Compound	Symmetry	Case	Functional	Remark	Result	observed
tetragonal Au$_{2}$Ca$_{5}$Sb	I4/mcm, No. 140	-	r²SCAN+rVV10	-	ΔH$_{f}$ -0.82 eV per atom	-
orthorhombic V$_{3}$C	C222$_{1}$, No. 20	-	DFT (r2SCAN)	-	volumetric mass density 5.88 g/cc; energy relative to competing phases 74 meV per atom; energy of cohesion 5.76 eV per atom; density of states at the Fermi energy 0.44 per eV per atom	-
orthorhombic VAlCa$_{2}$O$_{5}$	Ima2, No. 46	-	hybrid DFT (HSE06)	-	calculated electronic band gap 2.65 eV	-
orthorhombic VTi$_{2}$O$_{4}$	Fdd2, No. 43	-	r²SCAN+U+rVV10	-	cell volume per atom 10.5 Å^3/atom	-
orthorhombic Sn$_{2}$RhY	Cmcm, No. 63	-	DFT (r2SCAN)	-	shear elastic modulus 38 GPa; E 102 GPa	-
zircon-type neodymium chromate(V)	-	-	DFT (r2SCAN)	4f moments left out; the magnetic order is undecided	magnetic moment 0.17 μB/atom	-
monoclinic ScBaCl$_{5}$	C2/c, No. 15	-	DFT (r2SCAN)	-	magnetic moment 0.00 μB/atom	-
Sc5TiN6	C2/m	-	DFT (r2SCAN)	-	lowest Drude plasma frequency in any crystal direction 3.78 eV; largest principal plasma frequency 4.20 eV; plasma frequency ω$_{p}$ along a 4.07 eV; ω$_{p}$,b 3.78 eV; c-axis plasma energy ħω_p 3.89 eV; rms Fermi velocity 6.79 10⁵ m/s	-
BGO (bismuth orthogermanate)	-	-	hybrid DFT (HSE06)	-	calculated minimum direct energy gap 5.04 eV; calculated band-gap energy (incl. SOC) 4.55 eV; volumetric mass density 6.94 g/cc; energy relative to competing phases -35 meV per atom	band gap 4.1 eV (eulytite, 298 K, approximate value), band gap 4.1 eV (eulytite, 298 K, approximate), density 7.1 g/cm³ (single crystal)
PrNiGe2	Cmcm	(110) surface, no spin	DFT (r2SCAN)	-	surface formation energy 1.21 J/m2	-
tetragonal ThOS (thorium oxide sulfide)	P4/nmm, No. 129	-	DFT (r2SCAN)	-	volumetric mass density 8.68 g/cc; energy relative to competing phases -103 meV per atom; energy of cohesion 7.25 eV per atom	density 8.78 g/cm³ (PbFCl type, X-ray density)
La3BiO7	Cmcm	-	r²SCAN+rVV10	-	calculated electronic band gap 1.84 eV	-